First-principles data

[r2SCAN] Sn2AuNi5 [Amm2]: mass density = 11.13 g/cc, average nearest-neighbor distance ⟨dNN⟩ = 2.577 angstrom, lattice parameter along the a axis = 4.323 angstrom, lattice constant b = 5.498 angstrom, lattice parameter c = 9.135 angstrom, ⟨dNN⟩ (Au site, 12-fold coordination) = 2.695 angstrom
[PBEsol] KI2 [C2/m]: mass density = 3.503 g/cc, average nearest-neighbor distance ⟨dNN⟩ = 3.186 angstrom, lattice parameter along the a axis = 6.972 angstrom, lattice constant b = 6.785 angstrom, lattice parameter c = 11.76 angstrom, interaxial angle β in the conventional cell = 93.55 deg
[r2SCAN] Al2Au2SSe3 [C2]: mass density = 6.294 g/cc, average nearest-neighbor distance ⟨dNN⟩ = 2.376 angstrom, lattice parameter along the a axis = 11.94 angstrom, lattice constant b = 6.036 angstrom, lattice parameter c = 6.052 angstrom, interaxial angle β in the conventional cell = 119.9 deg
[r2SCAN] Li2NaS9 [Imm2]: mass density = 2.144 g/cc, average nearest-neighbor distance ⟨dNN⟩ = 2.184 angstrom, lattice parameter along the a axis = 6.706 angstrom, lattice constant b = 10.41 angstrom, lattice parameter c = 7.222 angstrom, average S nearest-neighbor distance = 1.994 angstrom
[r2SCAN] TaNiSi [F-43m], +2% biaxial strain in the (001) plane: mass density = 9.764 g/cc, average nearest-neighbor distance ⟨dNN⟩ = 2.455 angstrom, d_min(Ni–first shell) = 2.455 angstrom, longest center-to-vertex distance in the Ni coordination polyhedron = 2.455 angstrom, ε⊥ (normal to the (001) plane) = -1.894 %
[r2SCAN] Al3BP4 [Pmm2]: mass density = 2.466 g/cc, average nearest-neighbor distance ⟨dNN⟩ = 2.187 angstrom, lattice parameter along the a axis = 3.675 angstrom, lattice constant b = 7.443 angstrom, lattice parameter c = 5.308 angstrom, ⟨dNN⟩ (Al site, 4-fold coordination) = 2.352 angstrom
[r2SCAN] ZnLiN [F-43m]: mass density = 4.972 g/cc, average nearest-neighbor distance ⟨dNN⟩ = 2.108 angstrom, lattice parameter along the a axis = 4.867 angstrom, ⟨dNN⟩ (N site, 8-fold coordination) = 2.108 angstrom [measured: density 4.61 g/cm³ (antifluorite type), a = 4.88 Å (antifluorite type)]
[PBEsol] Pd3Fe [P4/mmm]: mass density = 11.13 g/cc, average nearest-neighbor distance ⟨dNN⟩ = 2.701 angstrom, lattice parameter along the a axis = 3.836 angstrom, lattice parameter c = 3.803 angstrom, ⟨dNN⟩ (Pd site, 12-fold coordination) = 2.705 angstrom
[r2SCAN] CuPt6Mg [Fm-3m]: mass density = 17.64 g/cc, average nearest-neighbor distance ⟨dNN⟩ = 2.756 angstrom, lattice parameter along the a axis = 7.796 angstrom, ⟨dNN⟩ (Cu site, 12-fold coordination) = 2.756 angstrom
[r2SCAN] Li3NaK2Cs2Te4 [Fmm2]: mass density = 3.570 g/cc, average nearest-neighbor distance ⟨dNN⟩ = 3.166 angstrom, lattice parameter along the a axis = 10.03 angstrom, lattice constant b = 10.08 angstrom, lattice parameter c = 16.53 angstrom, mean interatomic distance between sodium and its 4 nearest neighbouring atoms = 3.038 angstrom
[r2SCAN] Ti3GeO8 [Pmmm]: mass density = 4.692 g/cc, average nearest-neighbor distance ⟨dNN⟩ = 1.927 angstrom, lattice parameter along the a axis = 2.924 angstrom, lattice constant b = 6.444 angstrom, lattice parameter c = 6.464 angstrom, ⟨dNN⟩ (Ti site, 6-fold coordination) = 1.951 angstrom
[PBEsol] ZrSc2S4 [Cmmm]: mass density = 3.859 g/cc, average nearest-neighbor distance ⟨dNN⟩ = 2.548 angstrom, lattice parameter along the a axis = 7.305 angstrom, lattice constant b = 10.13 angstrom, lattice parameter c = 3.598 angstrom, ⟨dNN⟩ (Zr site, 6-fold coordination) = 2.587 angstrom
[r2SCAN] SnInAgTa [Pmmm]: mass density = 11.02 g/cc, average nearest-neighbor distance ⟨dNN⟩ = 2.939 angstrom, lattice parameter along the a axis = 3.854 angstrom, lattice constant b = 4.437 angstrom, lattice parameter c = 4.604 angstrom, ⟨dNN⟩ (Ta site, 12-fold coordination) = 3.046 angstrom
[PBEsol] Gd2BaO3 [P-3m1] (remark: not the ground state): mass density = 8.716 g/cc, average nearest-neighbor distance ⟨dNN⟩ = 2.434 angstrom, lattice parameter along the a axis = 3.509 angstrom, lattice parameter c = 8.929 angstrom, ⟨dNN⟩ (Gd site, 6-fold coordination) = 2.404 angstrom
[r2SCAN] Bi5Sn2Ga2Zn2Sb [C2]: mass density = 6.945 g/cc, average nearest-neighbor distance ⟨dNN⟩ = 2.735 angstrom, lattice parameter along the a axis = 6.460 angstrom, lattice constant b = 19.18 angstrom, lattice parameter c = 6.463 angstrom, interaxial angle β in the conventional cell = 90.60 deg
[HSE06] PbK2Se2 [P-3m1]: mass density = 4.415 g/cc, average nearest-neighbor distance ⟨dNN⟩ = 3.137 angstrom, lattice parameter along the a axis = 4.952 angstrom, ⟨dNN⟩ (K site, 7-fold coordination) = 3.418 angstrom
[r2SCAN] Y4GaSi3 [Cm]: mass density = 4.752 g/cc, average nearest-neighbor distance ⟨dNN⟩ = 2.742 angstrom, lattice parameter along the a axis = 8.603 angstrom, lattice constant b = 7.781 angstrom, lattice parameter c = 5.738 angstrom, interaxial angle β in the conventional cell = 112.0 deg
[r2SCAN] SnSc2Se2S2 [Cm]: mass density = 4.094 g/cc, average nearest-neighbor distance ⟨dNN⟩ = 2.627 angstrom, lattice parameter along the a axis = 15.10 angstrom, lattice constant b = 3.854 angstrom, lattice parameter c = 6.577 angstrom, interaxial angle β in the conventional cell = 114.1 deg
[PBEsol] ordered LiTe0.5S1.5 [Cc]: mass density = 3.459 g/cc, average nearest-neighbor distance ⟨dNN⟩ = 2.469 angstrom, lattice parameter along the a axis = 6.452 angstrom, lattice constant b = 11.27 angstrom, lattice parameter c = 6.679 angstrom, interaxial angle β in the conventional cell = 110.0 deg
[HSE06] MgZnTh2N4 [Pmm2]: mass density = 8.095 g/cc, average nearest-neighbor distance ⟨dNN⟩ = 2.241 angstrom, lattice parameter along the a axis = 3.679 angstrom, lattice constant b = 4.230 angstrom, lattice parameter c = 8.039 angstrom, mean interatomic distance between magnesium and its 4 nearest neighbouring atoms = 2.202 angstrom
[HSE06] Pb3SeTe2 [Immm]: mass density = 8.053 g/cc, average nearest-neighbor distance ⟨dNN⟩ = 3.157 angstrom, lattice parameter along the a axis = 4.519 angstrom, lattice constant b = 6.421 angstrom, lattice parameter c = 13.59 angstrom, ⟨dNN⟩ (Pb site, 6-fold coordination) = 3.204 angstrom
[r2SCAN] MoNbO4 [P-421m]: mass density = 6.137 g/cc, average nearest-neighbor distance ⟨dNN⟩ = 1.988 angstrom, lattice parameter along the a axis = 4.889 angstrom, lattice parameter c = 5.725 angstrom, ⟨dNN⟩ (Nb site, 6-fold coordination) = 2.056 angstrom
[r2SCAN] Al2ZnPtLa [I4mm]: mass density = 7.588 g/cc, average nearest-neighbor distance ⟨dNN⟩ = 2.668 angstrom, lattice parameter along the a axis = 4.260 angstrom, lattice parameter c = 10.93 angstrom, ⟨dNN⟩ (La site, 16-fold coordination) = 3.372 angstrom
[r2SCAN] Mg2BaS3 [P-3m1]: mass density = 3.548 g/cc, average nearest-neighbor distance ⟨dNN⟩ = 2.740 angstrom, lattice parameter along the a axis = 3.936 angstrom, lattice parameter c = 9.840 angstrom, ⟨dNN⟩ (Ba site, 6-fold coordination) = 3.076 angstrom